Task: estimate the DFT (PBEsol) result for AgLaBaS$_3$ (Cmcm, #63).
Answer: v$_t$ (polycrystal) 1.647 km s⁻¹ and Debye temperature (elastic) 188.6 K

Q: What does PET-OMAD-S (machine-learned potential) give for triclinic BaSrN2Cl (No. 2)?
A: The v$_t$ (polycrystal) is 2.219 km s⁻¹ and the Debye temperature (elastic) is 266.8 K.

Q: What does DFT (PBEsol) give for Zn$_2$Be$_2$SeTe$_3$ (Cm, #8)?
A: The v$_t$ (polycrystal) is 2.459 km s⁻¹ and the Debye temperature (elastic) is 284.6 K.

Task: estimate the DFT (PBEsol) result for ZnCdMgS$_3$ (Cm, #8).
Answer: v$_t$ (polycrystal) 2.413 km s⁻¹ and Debye temperature (elastic) 288.1 K

Q: What does DFT (PBEsol) give for WGeSi (I4mm, #107)?
A: The v$_t$ (polycrystal) is 3.874 km s⁻¹ and the Debye temperature (elastic) is 526.0 K.

Q: What does PET-OMat-S (machine-learned potential) give for SnCdCuAgSe$_3$S (P1, #1)?
A: The v$_t$ (polycrystal) is 1.782 km s⁻¹ and the Debye temperature (elastic) is 201.0 K.

Task: estimate the MACE-MPA-0 (machine-learned potential) result for Cd$_2$MgCaO$_4$ (Cmmm, #65).
Answer: v$_t$ (polycrystal) 3.259 km s⁻¹ and Debye temperature (elastic) 463.3 K

Q: What does DFT (PBEsol) give for NbInTlNaTe$_4$ (I222, #23)?
A: The v$_t$ (polycrystal) is 0.914 km s⁻¹ and the Debye temperature (elastic) is 96.59 K.

Task: estimate the DFT (PBEsol) result for In$_3$AlSe$_4$ (Pm$\bar{3}$m, #221).
Answer: v$_t$ (polycrystal) 1.395 km s⁻¹ and Debye temperature (elastic) 164.3 K

Task: estimate the MACE-MPA-0 (machine-learned potential) result for Rh$_4$Y$_3$La (Cm, #8).
Answer: v$_t$ (polycrystal) 1.857 km s⁻¹ and Debye temperature (elastic) 221.5 K

Q: What does MEAM (force field) give for Fe$_3$Mn (Pm$\bar{3}$m, #221)?
A: The v$_t$ (polycrystal) is 2.445 km s⁻¹ and the Debye temperature (elastic) is 359.4 K.

Q: What does DFT (PBEsol) give for Al$_6$GaAs$_7$ (R3m, #160)?
A: The v$_t$ (polycrystal) is 3.193 km s⁻¹ and the Debye temperature (elastic) is 372.7 K.

Task: estimate the PET-OMat-S (machine-learned potential) result for FeReMn$_2$B$_4$ (Pm, #6).
Answer: v$_t$ (polycrystal) 3.895 km s⁻¹ and Debye temperature (elastic) 624.6 K

Task: estimate the DFT (PBEsol) result for V$_2$HfSrO$_8$ (C2/m, #12).
Answer: v$_t$ (polycrystal) 2.630 km s⁻¹ and Debye temperature (elastic) 351.3 K

Q: What does DFT (PBEsol) give for Zn$_3$CdSeTe$_3$ (Amm2, #38)?
A: The v$_t$ (polycrystal) is 1.944 km s⁻¹ and the Debye temperature (elastic) is 213.3 K.

Task: estimate the MACE-MPA-0 (machine-learned potential) result for ScAl2In3Se6 (Cm).
Answer: v$_t$ (polycrystal) 1.806 km s⁻¹ and Debye temperature (elastic) 206.1 K

Q: What does SOGGA give for Zn$_3$HgS$_2$Se$_2$ (Pm, #6)?
A: The v$_t$ (polycrystal) is 2.071 km s⁻¹ and the Debye temperature (elastic) is 246.9 K.

Task: estimate the DFT (PBEsol) result for Sn$_2$Li$_2$KCsS$_4$ (Cm, #8).
Answer: v$_t$ (polycrystal) 1.608 km s⁻¹ and Debye temperature (elastic) 177.9 K

Q: What does DFT (PBEsol) give for Al$_4$InSb$_5$ (I$\bar{4}$, #82)?
A: The v$_t$ (polycrystal) is 2.433 km s⁻¹ and the Debye temperature (elastic) is 258.8 K.

Q: What does HSE12 give for ZnBr$_3$ (C2, #5)?
A: The v$_t$ (polycrystal) is 0.981 km s⁻¹ and the Debye temperature (elastic) is 96.99 K.

Task: estimate the hybrid DFT (HSE06) result for AlCo$_2$Ge (P4/mmm, #123).
Answer: v$_t$ (polycrystal) 3.360 km s⁻¹ and Debye temperature (elastic) 493.4 K

Task: estimate the DFT (PBEsol) result for Hg$_2$Cd$_2$Se$_3$S (C2, #5).
Answer: v$_t$ (polycrystal) 1.499 km s⁻¹ and Debye temperature (elastic) 166.6 K

Task: estimate the hybrid DFT (HSE06) result for AgY$_2$Ge (Amm2, #38).
Answer: v$_t$ (polycrystal) 2.728 km s⁻¹ and Debye temperature (elastic) 311.0 K

Q: What does DFT (PBEsol) give for SrAl2O4 (Pnma)?
A: The v$_t$ (polycrystal) is 4.756 km s⁻¹ and the Debye temperature (elastic) is 726.7 K.

Task: estimate the DFT (PBEsol) result for Ni$_3$ZrSi$_2$ (P6/mmm, #191).
Answer: v$_t$ (polycrystal) 3.741 km s⁻¹ and Debye temperature (elastic) 531.5 K

Task: estimate the DFT (PBEsol) result for In2Al2P3Sb (R3m).
Answer: v$_t$ (polycrystal) 2.833 km s⁻¹ and Debye temperature (elastic) 321.9 K

Q: What does DFT (PBEsol) give for PbSnSrRb$_2$Se$_4$ (Cm, #8)?
A: The v$_t$ (polycrystal) is 1.399 km s⁻¹ and the Debye temperature (elastic) is 145.0 K.

Q: What does DFT (PBEsol) give for MgCo3Mn6O16 (P3m1) (remark: not the ground state)?
A: The v$_t$ (polycrystal) is 3.656 km s⁻¹ and the Debye temperature (elastic) is 568.0 K.

Q: What does GFN1-xTB (tight binding) give for Al$_5$P$_2$SbAs$_2$ (C2, #5)?
A: The v$_t$ (polycrystal) is 2.960 km s⁻¹ and the Debye temperature (elastic) is 351.6 K.

Q: What does hybrid DFT (HSE06) give for AlZnCuTi (Pmmm, #47) (remark: doubtful: it relaxed to a cell whose proportions differ from the given one's by over 8%)?
A: The v$_t$ (polycrystal) is 2.910 km s⁻¹ and the Debye temperature (elastic) is 397.1 K.

Task: estimate the DFT (PBEsol) result for SnBa$_2$Ge (Amm2, #38).
Answer: v$_t$ (polycrystal) 1.776 km s⁻¹ and Debye temperature (elastic) 180.1 K

Q: What does DFT (PBEsol) give for cubic CsRbNaIrCl6 (F-43m)?
A: The v$_t$ (polycrystal) is 1.745 km s⁻¹ and the Debye temperature (elastic) is 195.1 K.